DFT results

* non-crystalline Si3N4 with 4.3 surface NH2 and 4.3 surface NH per square nanometer, tris(acetylacetonato)iridium adsorbed, 2.33 nm² cell, gas at 10 Pa: transition-state theory on HSE06-D3(BJ)//r²SCAN+rVV10 (remark: not checked against measurements; one patch of a glass that a learned potential made; the slab has a lower form) log10 of the equilibrium fractional coverage by the intact molecule, ignoring reactions (250 °C) -4.4
* amorphous SiO2 surface with an OH density of 4.1 nm⁻², MoCl5 adsorbed on a full inhibitor layer of benzoic acid (bound by PhCOOH + OH* → C7H5O2* + H2O; 3.4 per nm²), 1.45 nm² cell, gas at 10 Pa: transition-state theory on r²SCAN+rVV10 (remark: not checked against measurements; one patch of a glass that a learned potential made; the slab has a lower form; with estimated vibrations) log10 of the equilibrium fractional coverage by the intact molecule, ignoring reactions (400 °C) -8.2
* clean (110) surface of molybdenum, MoCl5 adsorbed on a full inhibitor layer of phenylphosphonic acid (bound by PhPO3H2 → PC6H6O3* + ½ H2; 2.0 per nm²), less one molecule per cell,, 1.54 nm² cell, gas at 10 Pa: transition-state theory on r²SCAN+rVV10 (remark: not checked against measurements; with estimated vibrations) log10 of the equilibrium fractional coverage by the intact molecule, ignoring reactions (400 °C) 0.0
* bare TiN(100), tricarbonyl(trimethylenemethane)ruthenium adsorbed on a full inhibitor layer of isopropanol (bound by iPrOH → C3H7O* + ½ H2; 5.0 per nm²), 1.78 nm² cell, gas at 10 Pa: transition-state theory on optB88-vdW//r²SCAN+rVV10 (remark: not checked against measurements; with estimated vibrations) log10 of the equilibrium fractional coverage by the intact molecule, ignoring reactions (250 °C) -9.0
* bare Cu(111), tricarbonyl(trimethylenemethane)ruthenium adsorbed on a full inhibitor layer of acetylacetone (enol) (bound by Hacac → C5H7O2* + ½ H2; 2.7 per nm²), less one molecule per cell,, 1.48 nm² cell, gas at 10 Pa: transition-state theory on r²SCAN+rVV10 (remark: not checked against measurements; the inhibitors move aside, over an unknown barrier; with estimated vibrations) log10 of the equilibrium fractional coverage by the intact molecule, ignoring reactions (250 °C) -3.4
* hydroxylated monoclinic ZrO2(-111), with 4.5 bridging OH per nm², carrying the product of O-H* + Ru(EtCp)(dmpd) → O-Ru(EtCp)* + Hdmpd, H2 adsorbed, 1.33 nm² cell, gas at 10 Pa: transition-state theory on HSE06-D3(BJ)//r²SCAN+rVV10 (remark: not checked against measurements; includes a rearrangement of the surface) log10 of the equilibrium fractional coverage by the intact molecule, ignoring reactions (250 °C) -8.8
* Ru(0001), with a quarter layer of O in hcp hollows (2×2), HfCl4 adsorbed on a full inhibitor layer of (dimethylamino)trimethylsilane (bound by SiMe3(NMe2) → SiC3H9* + C2H6N*; 1.1 per nm²), less one molecule per cell,, 1.76 nm² cell, gas at 10 Pa: transition-state theory on optB88-vdW//r²SCAN+rVV10 (remark: not checked against measurements; with estimated vibrations) log10 of the equilibrium fractional coverage by the intact molecule, ignoring reactions (250 °C) 0.0
* Si0.5Ge0.5(100) with Si-OH and Ge-H on every dimer, zigzagging between the two sides of the row, Mo(CO)6 adsorbed, 1.22 nm² cell, gas at 10 Pa: transition-state theory on rev-vdW-DF2//r²SCAN+rVV10 (remark: not checked against measurements; one random arrangement of the alloy) log10 of the equilibrium fractional coverage by the intact molecule, ignoring reactions (250 °C) -9.1
* OH-covered wurtzite CoO(0001) (5.7 bridging OH/nm²) as a model for the native oxide on Co, tetrakis(dimethylamido)hafnium adsorbed on a full inhibitor layer of butylphosphonic acid (bound by BuPO3H2 → PC4H10O3* + H*; 2.8 per nm²), less one molecule per cell,, 1.40 nm² cell, gas at 10 Pa: transition-state theory on rev-vdW-DF2//r²SCAN+rVV10 (remark: not checked against measurements; this method nearly closes the oxide's gap; with estimated vibrations) log10 of the equilibrium fractional coverage by the intact molecule, ignoring reactions (250 °C) -8.9
* silicon (100)-(2×1) surface in which every dimer carries one NH2 group and one hydrogen atom (NH2 always on the same side of the row), methoxo(methyl)bis(methylcyclopentadienyl)hafnium adsorbed, 1.18 nm² cell, gas at 10 Pa: transition-state theory on r²SCAN+rVV10 (remark: not checked against measurements; crowded by its periodic images) log10 of the equilibrium fractional coverage by the intact molecule, ignoring reactions (250 °C) -8.5
* OH-terminated monoclinic HfO2(-111) (2.3 terminal and 2.3 bridging OH nm⁻²), butanethiol adsorbed, 1.31 nm² cell, gas at 10 Pa: transition-state theory on ωB97M-V//r²SCAN+rVV10 (remark: not checked against measurements) log10 of the equilibrium fractional coverage by the intact molecule, ignoring reactions (250 °C) -2.4
* amorphous WO3 with 4.1 OH per nm² (a model of tungsten's native oxide), carrying the product of O-H* + Mo(MeCp)(CO)2(NO) → O-Mo(CO)2(NO)* + MeCpH, H2 adsorbed, 1.46 nm² cell, gas at 10 Pa: transition-state theory on optB88-vdW//r²SCAN+rVV10 (remark: not checked against measurements; includes a rearrangement of the surface; one patch of a glass that a learned potential made; the precursor's own reaction is doubtful) log10 of the equilibrium fractional coverage by the intact molecule, ignoring reactions (250 °C) -7.6
* clean (110) surface of tungsten, dichlorobis(cyclopentadienyl)hafnium adsorbed on a full inhibitor layer of butanethiol (bound by BuSH → C4H9S* + ½ H2; 6.1 per nm²), less one molecule per cell,, 1.48 nm² cell, gas at 10 Pa: transition-state theory on r²SCAN+rVV10 (remark: not checked against measurements; the reference layer relaxed to a lower form; with estimated vibrations) log10 of the equilibrium fractional coverage by the intact molecule, ignoring reactions (250 °C) -8.6